Computed values

At the HSE06 level, boron on the aluminum site (BAl) in GaAl7N8 in Cm (an ordered alloy, on the 4b site with 4 N neighbours at a mean 1.89 Å) shows a nearest-neighbour B–N distance, charge state +1 of 1.52 Å and a boron displacement from the lattice site in the +1 charge state of 0.51 Å.